First-principles data

When marcasite-type iron diphosphide (+4.5% biaxial strain in the (001) plane, other dimensions held) is calculated with DFT (LDA), the elastic strain energy is 80.58 meV per atom and the ⟨σ∥⟩ (tension positive) is 21.31 GPa.

We ran rigid-ion Morse (force field) on SnGeSi2O8 (Imm2) (+2% biaxial strain in the (001) plane, other dimensions held) and found that its elastic strain energy is 12.23 meV per atom and its ⟨σ∥⟩ (tension positive) is 9.621 GPa.

We ran CHGNet 0.3.0 (machine-learned potential) on Ba1 Cu1 Fe1 O5 Y1 (#99) (+2.4% biaxial strain in the (001) plane) and found that its elastic strain energy is 11.37 meV per atom and its ⟨σ∥⟩ (tension positive) is 5.281 GPa.

We ran MACE-MPA-0 (machine-learned potential) on Sr2TiSnO6 (P4mm) (+2.25% biaxial strain in the (001) plane) and found that its elastic strain energy is 11.83 meV per atom and its ⟨σ∥⟩ (tension positive) is 6.126 GPa.

We ran SevenNet-l3i5 (machine-learned potential) on CaSnSe2 (R-3m) (+0.75% biaxial strain in the (11-20) plane) and found that its elastic strain energy is 0.746 meV per atom and its ⟨σ∥⟩ (tension positive) is 0.565 GPa.

When Al2 Ga2 Ge1 O8 (#12) (-2.4% uniaxial strain along [001]) is calculated with MACE-MPA-0+D3(BJ) (machine-learned potential), the elastic strain energy is 4.357 meV per atom and the σ (uniaxial, tension positive) is -5.414 GPa.

We ran PET-OMAD-S (machine-learned potential) on N5 Nb2 Ta3 (#38) (+0.5% biaxial strain in the (001) plane) and found that its elastic strain energy is 1.025 meV per atom and its ⟨σ∥⟩ (tension positive) is 3.183 GPa.

When palladium hydride (PdH) (#225) (+0.8% biaxial strain in the (001) plane) is calculated with MACE-MPA-0 (machine-learned potential), the elastic strain energy is 0.195 meV per atom and the ⟨σ∥⟩ (tension positive) is 0.422 GPa.

We ran Tersoff (force field) on wurtzite gallium arsenide (#186) (-2.4% biaxial strain in the (0001) plane) and found that its elastic strain energy is 11.74 meV per atom and its ⟨σ∥⟩ (tension positive) is -3.569 GPa.

When MgCoTi2O6 (R3) (+3.6% uniaxial strain along [1-100]) is calculated with PET-OMat-S (machine-learned potential), the elastic strain energy is 8.746 meV per atom and the σ (uniaxial, tension positive) is 7.308 GPa.

When Cu7 Ni1 (#12) (+2.4% biaxial strain in the (001) plane) is calculated with GFN1-xTB (tight binding), the elastic strain energy is 4.975 meV per atom and the ⟨σ∥⟩ (tension positive) is 2.067 GPa.

When Cd1 Mg1 S1 Se1 (#156) (-2.4% biaxial strain in the (10-10) plane) is calculated with DFT-r2SCAN, the elastic strain energy is 6.992 meV per atom and the ⟨σ∥⟩ (tension positive) is -1.822 GPa.

We ran PET-OMAD-S (machine-learned potential) on Cd1 Pb3 Te4 (#221) (+2.4% biaxial strain in the (001) plane) and found that its elastic strain energy is 12.63 meV per atom and its ⟨σ∥⟩ (tension positive) is 2.443 GPa.

When Ge3 Si2 Sn1 (#119) (-1.5% biaxial strain in the (001) plane) is calculated with PET-OMat-S (machine-learned potential), the elastic strain energy is 3.639 meV per atom and the ⟨σ∥⟩ (tension positive) is -1.634 GPa.

When Cd1 I2 Mg3 N2 (#35) (+2.4% uniaxial strain along [010]) is calculated with DFT-PBEsol, the elastic strain energy is 3.942 meV per atom and the σ (uniaxial, tension positive) is 2.388 GPa.

When YbMg2Bi2 (P-3m1) (-2.4% biaxial strain in the (0001) plane) is calculated with DFT-PBE (remark: 4f levels left out), the elastic strain energy is 9.519 meV per atom and the ⟨σ∥⟩ (tension positive) is -2.180 GPa.

When a 2D form of Mo1 Se1 Te1 (+4.8% biaxial strain in its plane) is calculated with DFT-PBEsol, the elastic strain energy is 53.33 meV per atom and the avg. in-plane σ2D (tension > 0) is 5.009 N/m.

We ran PET-OMAD-S+D3(BJ) (machine-learned potential) on Bi2 Mg2 Sr1 (#164) (-1.2% uniaxial strain along [11-20]) and found that its elastic strain energy is 0.767 meV per atom and its σ (uniaxial, tension positive) is -0.666 GPa.

We ran PET-OMat-S (machine-learned potential) on a 2D form of Hf2 S6 Ti1 (+1.5% biaxial strain in its plane) and found that its elastic strain energy is 4.720 meV per atom and its avg. in-plane σ2D (tension > 0) is 1.320 N/m.

We ran DFT-PBEsol on silver bismuth sulfide (AgBiS2) (#166) (+1.2% uniaxial strain along [11-20]) and found that its elastic strain energy is 0.623 meV per atom and its σ (uniaxial, tension positive) is 0.802 GPa.

When Al2 Cu1 Ru1 (#123) (-1% biaxial strain in the (100) plane) is calculated with PET-OMat-S (machine-learned potential), the elastic strain energy is 2.120 meV per atom and the ⟨σ∥⟩ (tension positive) is -2.568 GPa.

We ran MACE-MPA-0 (machine-learned potential) on Al4 Ni1 Pt3 (#146) (+2.4% biaxial strain in the (0001) plane, other dimensions held) and found that its elastic strain energy is 19.48 meV per atom and its ⟨σ∥⟩ (tension positive) is 8.525 GPa.

When As7 Ga6 In1 (#160) (-1.6% biaxial strain in the (11-20) plane) is calculated with PET-MAD-S 1.6+D3(BJ) (machine-learned potential), the elastic strain energy is 5.098 meV per atom and the ⟨σ∥⟩ (tension positive) is -2.272 GPa.

We ran SevenNet-l3i5 (machine-learned potential) on Hf1 O6 Pb2 Ti1 (#225) (+0.75% biaxial strain in the (001) plane) and found that its elastic strain energy is 1.469 meV per atom and its ⟨σ∥⟩ (tension positive) is 2.311 GPa.

We ran SevenNet-l3i5 (machine-learned potential) on K2LiOs2O6 (R-3) (-2.4% uniaxial strain along [0001]) and found that its elastic strain energy is 2.645 meV per atom and its σ (uniaxial, tension positive) is -2.509 GPa.

When Na2Bi2S3Se (Imm2) (+0.8% uniaxial strain along [001]) is calculated with DFT (LDA), the elastic strain energy is 0.360 meV per atom and the σ (uniaxial, tension positive) is 0.614 GPa.

We ran PET-OMat-S (machine-learned potential) on Co2 Ni1 Ru1 Si8 (#47) (+3.6% shear strain between [010] and [100]) and found that its elastic strain energy is 3.528 meV per atom and its shear stress is 2.318 GPa.

When Br1 Cs2 I5 Sn1 (#107) (+2.4% biaxial strain in the (001) plane, other dimensions held) is calculated with PET-MAD-S 1.6 (machine-learned potential), the elastic strain energy is 3.428 meV per atom and the ⟨σ∥⟩ (tension positive) is 0.509 GPa.

We ran PET-OMAD-S (machine-learned potential) on orthorhombic tungsten phosphide (+2.25% biaxial strain in the (001) plane) and found that its elastic strain energy is 12.09 meV per atom and its ⟨σ∥⟩ (tension positive) is 5.634 GPa.

When Al1 C1 Nb1 Ti1 (#164) (-1.2% uniaxial strain along [1-100]) is calculated with PET-OMat-S (machine-learned potential), the elastic strain energy is 1.745 meV per atom and the σ (uniaxial, tension positive) is -3.231 GPa.

When iron (Fe) (#139) (+1.6% uniaxial strain along [100]) is calculated with MEAM (force field) (remark: doubtful), the elastic strain energy is 0.811 meV per atom and the σ (uniaxial, tension positive) is 1.134 GPa.

We ran MACE-MPA-0 (machine-learned potential) on chalcopyrite CuGaSe2 (I-42d) (+2.4% biaxial strain in the (001) plane) and found that its elastic strain energy is 5.318 meV per atom and its ⟨σ∥⟩ (tension positive) is 1.524 GPa.